| formula | system | method | remark | share of the named motion in the band [%] |
|---|---|---|---|---|
| silicon (100)-(2×1) surface with one OH group and one hydrogen atom per dimer and the groups lined up on one side of the row | band of the antisymmetric deformation of CH3 bonded to N (mixed with the antisymmetric deformation of CH3 bonded to C; the lower in wavenumber of 2 such; 3 modes per cell) at the reacting site after the step O-H* + Hf(NEtMe)4 → O-Hf(NEtMe)3* + HNEtMe, lateral cell size 1.2 nm² | r²SCAN+rVV10 | the product may have lower forms | 68 |
| bare α-quartz SiO2(0001), closed by siloxane bridges | band of the twist of CH2 bonded to C and N (4 modes per cell) at the reacting site after the step Hf(NEtMe)4 → Hf(NEtMe)3* + NEtMe*, lateral cell size 1.4 nm² | r²SCAN+rVV10 | the product may have lower forms | 63 |
| β-Si$_3$N$_4$(0001) (NH$_2$: 6.0 nm⁻², NH: 6.0 nm⁻²) | band of the bend of NH bonded to two Si (mixed with the torsion of NH2 bonded to Si; the 4th highest in wavenumber of 4 such; one mode per cell) at the reacting site before the step N-HfCl3* + NH3 → N-HfCl2(NH2)* + HCl (earlier: HfCl4 binds at N-H and loses Cl as HCl), lateral cell size 1.5 nm² | r²SCAN+rVV10 | - | 54 |
| Ge(001)-(2×1) surface covered with adsorbed hydrogen | band of the wag of GeH2 bonded to two Ge (mixed with the twist of GeH2 bonded to two Ge; 2 modes per cell) at the reacting site before the step H* + H* → H2(g) (with both atoms from the first of two neighbouring top atoms that aren't dimerised (GeH-H and GeH-H); each site atom also has an outer H), lateral cell size 2.6 nm² | r²SCAN+rVV10 | - | 76 |
| hydroxylated monoclinic HfO2(-111), with 2.3 terminal OH and 2.3 bridging OH per nm² | band of the bend of OH bonded to Hf (mixed with the torsion of OH bonded to Hf; the higher in wavenumber of 2 such; one mode per cell) at the reacting site after the step Mo(CO)6 → Mo(CO)5* + CO, 1.3 nm² cell | r²SCAN+rVV10 | the product may have lower forms | 68 |
| hydroxylated α-Al$_2$O$_3$(0001) with a bridging OH density of 15.3 nm⁻² | band of the bend of OH bonded to two Al and Hf (mixed with the symmetric Hf-O stretch of O bonded to two Al and Hf; the 2nd highest in wavenumber of 3 such; 2 modes per cell) at the reacting site after the step O-H* + O-HfCl3* → (O)2HfCl2* + HCl (earlier: HfCl4 binds at O-H and loses Cl as HCl), lateral cell size 1.4 nm² | r²SCAN+rVV10 | the product may have lower forms | 43 |
| bare (0001)-oriented Ru | band of the skeletal bend at N bonded to two C, Hf and Ru (the lower in wavenumber of 2 such; one mode per cell) at the reacting site after the step Hf(NMe2)4 → Hf(NMe2)3* + NMe2*, lateral cell size 1.0 nm² | r²SCAN+rVV10 | the product may have lower forms | 37 |